DFT results

We ran PBEsol on HSE06 geometries on an O-site vacancy neighboring a Sc dopant on a Hf site in monoclinic hafnium oxide in P21/c, No. 14 (charge +2, spin 1/2, on the O site with 3 Hf at a mean 2.08 Å, about C1 symmetry, nucleus: O with 3 Hf at 2.04 to 2.19 Å, 2.56 Å from the atom with the most spin) and found that its isotropic ¹⁷O hyperfine coupling a is -12.1 MHz, its axial ¹⁷O hyperfine coupling b (A∥ = a + 2b) is -20.1 MHz, its quadrupole coupling eQVzz/h of ¹⁷O is -2.16 MHz and its net spin on the atom (in its Voronoi cell) is 0.129 electrons.
We ran r2SCAN on HSE06 geometries on a native O interstitial neighboring a Cl dopant on an O site in corundum (alumina) (charge 0, spin 1/2, about C1 symmetry, nucleus: O with 3 Al at 1.84 to 1.95 Å and 1 O at 1.86 Å, part of the defect and with the most spin) (remark: this charge is never the stable one; in a test radical the isotropic part was over 25% off the all-electron value) and found that its isotropic ¹⁷O hyperfine coupling a is -89.0 MHz and its axial ¹⁷O hyperfine coupling b (A∥ = a + 2b) is -84.3 MHz.